compound & space group & method & result \\
\hline
tetragonal Al8Co4Sr & #139 & DFT (r2SCAN) & imaginary part of the interband dielectric function at 0.5 eV 75; imaginary part of the interband dielectric function at 0.75 eV 45; imaginary part of the interband dielectric function at 1 eV 29; imaginary part of the interband dielectric function at 1.25 eV 27; imaginary part of the interband dielectric function at 1.5 eV 24; imaginary part of the interband dielectric function at 2 eV 15 \\
Cs2Li2CeS4 & C2/m & r²SCAN+rVV10 & occupied S 3p band center relative to the valence band maximum -1.25 eV \\